Simulation summary

CuAl (Pm-3m)
functional: r2SCAN
enthalpy of formation: -0.17 eV atom⁻¹
expt.: CuAl (C2/m): formation enthalpy -9.8 kcal/mol (298 K)

NbVC$_2$ (Pmmm), superlattice, 3/3 stacking
functional: r2SCAN
ρ: 6.864 g/cc
nearest-neighbor distance averaged over all atoms: 2.126 Å
a-axis lattice constant: 3.058 Å
lattice constant b: 4.358 Å
lattice constant c: 9.144 Å
average distance between Nb and its 6 nearest neighbours: 2.202 Å

MnSeTe, atomically thin sheet, parallel-stacked bilayer, Se on top of Te
functional: LDA
remark: doubtful
electron work function: 4.83 eV

Sr$_4$SbBiO (I4mm)
functional: r2SCAN
electron effective mass m*: 0.24 m0

AlB2-type lutetium diboride
functional: r2SCAN
K$_0$: 183 GPa

Ti$_2$MgZnGa$_2$ (P-6m2), superlattice, 1/1 stacking
functional: PET-MAD-S 1.6 (machine-learned potential)
K$_0$: 93 GPa

Cs$_2$AgF$_5$ (P4/mmm)
functional: r2SCAN
cell volume per atom: 22.2 Å³ per atom

Ni$_3$GaTe$_2$, atomically thin sheet
functional: HSE06+D3(BJ)
theoretical bandgap energy: 0.00 eV

ZrTiTe$_4$ (C2/m)
functional: rev-vdW-DF2
cell volume per atom: 28.2 Å³ per atom

Na$_4$SiGeO$_6$ (Cm), superlattice, 1/1 stacking
functional: PBEsol+D3
electron effective mass m*: 0.45 m0

Rb$_2$CuAuC$_4$ (P4/mmm), superlattice, 1/1 stacking
functional: r2SCAN+D3(BJ)
remark: doubtful: it includes the strain energy of another functional's geometry
enthalpy of formation: 0.20 eV atom⁻¹

A15 Nb$_3$Pt
functional: HSE06
theoretical bandgap energy: 0.00 eV
expt.: band gap 0 eV (A15, a metal, no gap)

SnSiO$_4$ (I-4m2)
functional: LDA
hole effective mass (harmonic mean over directions): 2.757 m0

Hg$_3$ZnS$_2$Te$_2$ (P3m1)
functional: HSE06
theoretical bandgap energy: 0.15 eV

Hf$_4$Cr$_2$ZnCd (Pmmm), superlattice, 2/2 stacking
functional: r2SCAN+rVV10
enthalpy of formation: 0.04 eV atom⁻¹

NbAl (P4/mmm)
functional: r2SCAN
ρ: 5.951 g/cc
nearest-neighbor distance averaged over all atoms: 2.827 Å
a-axis lattice constant: 2.827 Å
lattice constant c: 4.186 Å
average distance between Nb and its 12 nearest neighbours: 2.872 Å

LaTa$_2$Sn$_2$ (I4/mmm)
functional: PBEsol
enthalpy of formation: -0.27 eV atom⁻¹

Zn$_2$SeS (P-4m2), superlattice, 2/2 stacking
functional: TM
theoretical bandgap energy: 1.72 eV

AgCu (Cmmm)
functional: LDA
remark: doubtful: it includes the strain energy of another functional's geometry
enthalpy of formation: 0.08 eV atom⁻¹

HfFeIrGa (F-43m)
functional: r2SCAN
enthalpy of formation: -0.58 eV atom⁻¹

Th2CuAgAs2O2 (P-4m2)
functional: PBEsol
cell volume per atom: 16.9 Å³ per atom

MgAsP (C222), superlattice, 2/2 stacking
functional: PBEsol
elastic Debye temperature θ$_D$: 284.8 K

Cr$_4$BC (P4/mbm), superlattice, 2/2 stacking
functional: r2SCAN+rVV10
cell volume per atom: 9.0 Å³ per atom

ZrNbC (P3m1), superlattice, 1/1 stacking
functional: r2SCAN
cell volume per atom: 15.5 Å³ per atom